Calculated properties

LaCuZn4Si2 (P4/mmm) by r2SCAN → modulus of elasticity in shear 53 GPa, Young's modulus 134 GPa